Calculated properties

1. Bi₂Ca₂O₅ [P1̄]: r2SCAN+rVV10 energy of formation -2.22 eV/atom
2. PdLa [Cmcm]: DFT (r2SCAN) energy of formation -0.85 eV/atom; vs lab value: formation enthalpy = -150 kJ/mol (298 K, high temperature calorimetry)